formula, space group, measured, method, bulk elastic modulus [GPa]
Fe2In3VO9, P63mc, -, r2SCAN+U, 186
BaC₃P₃O₉NH₁₀, P1̄, -, DFT-r2SCAN, 36
Na₂CuNiF₆, P2₁/c, -, DFT-r2SCAN, 76
LiNO₃, R3̄c, bulk modulus 40 GPa, DFT-r2SCAN, 46
Cs₂SnI₄, Cmce, -, r2SCAN+rVV10, 14
Fe₂GaO₄, P4₁, -, r2SCAN+U, 195
Co₂VO₅, C2/m, -, r2SCAN+U, 77
CoTi₂N₂, P4/nmm, -, DFT-r2SCAN, 260
TiGeO3, R-3, -, r2SCAN+U+rVV10, 49
LiNiO₂, C2/c, -, r2SCAN+U, 137
SrNiN, Cmcm, -, DFT-r2SCAN, 66
Ti₁₃Ga₃B₂₀, P3̄m1, -, DFT-r2SCAN, 209